Simulation summary

compound & symmetry & case & method & remark & result \\
\hline
amorphous SiO$_2$ with 4.1 OH/nm² & - & band of the rock of CH3 bonded to Si (the highest in wavenumber of 3 such; 2 modes per cell) at the reacting site after the step O-H* + SiMe3(NMe2) → O-SiMe2(NMe2)* + CH4, 1.5 nm² cell & r2SCAN+rVV10 & such values missed their lab check in r2SCAN+rVV10; one small patch, and a learned potential made the glass; noisy force constants; the product may have lower forms & intensity-weighted average harmonic wavenumber 845 cm⁻¹; harmonic wavenumber after deuteration (H → D) 732 cm⁻¹ \\
clean Ge(001)-(2×1) & - & reaction SiH2(g) → SiH2* (addition to dangling bonds; the Si atom bridges the two sites) at the two atoms of one dimer (bare Ge and bare Ge), 2.56 nm² cell & r2SCAN+rVV10 & not checked against measurements; a structure isn't fully relaxed & ΔE$_{rxn}$ from the separated reactants to the product -3.17 eV \\
Ca-doped polar orthorhombic HfO$_2$ (Pca2₁) with Ca on 3.12% of cation sites and charge-compensating vacancies on 1.56% of O sites & - & stress-free, one quasi-random Hf31CaO63 cell, uniform polarization reversal with the polar and spacer layers swapping roles & HSE06 on r2SCAN+rVV10 geometries & another path to the same state is lower & calculated bandgap energy (at the transition state) 5.3 eV \\
ligand dissociation step AlH$_2$(Me-amd)(ad) → AlH$_2$(ad) + Me-amd(ad) on rhodium (111) & - & Me-amd: N,N'-dimethylacetamidinate & harmonic transition-state theory on r2SCAN+rVV10//rev-vdW-DF2 & the same calculation in rev-vdW-DF2 missed its lab check on barriers; a bond is so stretched that an adsorbate may be little more than its pieces; the slab's lower magnetic state isn't used & base-10 logarithm of the forward reaction rate constant in s⁻¹ at 200 °C 2.5; base-10 logarithm of the forward reaction rate constant in s⁻¹ at 300 °C 3.8; base-10 logarithm of the forward reaction rate constant in s⁻¹ at 400 °C 4.7; base-10 logarithm of the per-site reverse rate constant in s⁻¹ at 300 °C and unit coverages 11.2 \\
wurtzite BeO & P6$_3$mc & yttrium-for-beryllium substitution, in the growth that favours it most, with chemical potentials relative to the elements of -0.97 eV for Y and -0.14 eV for Be & r2SCAN with HSE06 band edges & not checked against measurements & defect formation energy at the valence band maximum (q = +1) -0.22 eV; defect formation energy at the valence band maximum (q = 0) 7.57 eV; defect formation energy at the valence band maximum (q = -1) 15.98 eV; defect formation energy at the valence band maximum (q = -2) 24.64 eV; midgap formation energy 4.56 eV \\
γ-Bi$_2$Pt & - & r2SCAN structure & r2SCAN + SOC & without dispersion, so weakly bound layers or chains may lie too far apart & v$_F$ (Fermi-surface average) 5.29 ×10⁵ m/s \\
amorphous InGaZnO4 of low density (5.53 g/cm³) & - & O atom (bonded to 1 In, 2 Ga and 2 Zn; to 2 Ga and 3 Zn without the defect; 3.49 Å from the defect) at interstitial H (charge -1; as H on metal; nearest metals Zn at 1.6 Å, Ga at 2.0 Å, Zn at 3.0 Å, Zn at 3.1 Å and In at 3.2 Å) & HSE06 on r2SCAN geometries & such values missed their lab check; a learned potential made the glass; usually not the lowest form at this charge & ¹⁷O quadrupole coupling constant (C_Q) 1.39 MHz \\
intermetallic PtPb & P6$_3$/mmc & - & DFT (r2SCAN) & not checked against measurements & λ 0.777; transport electron-phonon coupling constant λ$_{tr}$ along a 0.666; transport electron-phonon coupling constant λ$_{tr}$ along c 0.728; logarithmic average phonon frequency ω$_{log}$ 7.15 meV \\